Calculated properties

the 4H polytype of SiC (P6₃mc) in which magnesium occupies 1.56% of the carbon sites (7.6×10²⁰ dopants per cm³) (dopants neutral and periodically repeated, site with 4 Si nearest neighbours (hexagonal), cell held at the undoped r2SCAN lattice, Wyckoff site symmetry m, SOC off) was studied in r2SCAN (remark: not checked against measurements; another form is close in energy, and other methods may prefer it), where its calculated second-lowest minority-spin impurity band in the forbidden gap, mean energy relative to the valence band edge equals 2.28 eV, its calculated bottom of the second-lowest minority-spin impurity band in the gap above the valence band edge equals 2.20 eV, its calculated top edge of the second-lowest spin-minority impurity band in the band gap relative to the valence band maximum equals 2.33 eV, its occupation of the second-lowest minority-spin in-gap impurity band equals 0.0 %, its fraction on Mg of the second-lowest minority-spin impurity band in the band gap equals 7 % and its percentage of the second-lowest-energy minority-spin dopant-induced gap band residing on atoms next to magnesium equals 40 %. Within r2SCAN, Zn2SnO4 (P4122), with 12.5% of Zn replaced by Ta (3.1 × 10^21 cm^-3) (neutral impurity under periodic boundary conditions, site surrounded by 6 O, site-symmetry group 1, cell held at the undoped r2SCAN lattice, without spin-orbit coupling) (remark: not checked against measurements; its carriers are neither clearly free nor bound) is found to have a calculated second-lowest minority-spin impurity band in the forbidden gap, mean energy relative to the valence band edge of 1.91 eV, a calculated bottom of the second-lowest minority-spin impurity band in the gap above the valence band edge of 1.11 eV, a calculated top edge of the second-lowest spin-minority impurity band in the band gap relative to the valence band maximum of 2.27 eV, an occupation of the second-lowest minority-spin in-gap impurity band of 100 %, a fraction on Ta of the second-lowest minority-spin impurity band in the band gap of 6 % and a percentage of the second-lowest-energy minority-spin dopant-induced gap band residing on atoms next to tantalum of 40 %.